Computed values

1. trigonal PtSeS (P3m1): r²SCAN+D3(BJ) calculated bandgap energy 0.29 eV
2. rhombohedral AgVTe$_{2}$ (R$\bar{3}$m): DFT-PBEsol (remark: not the ground state) calculated bandgap energy 0.00 eV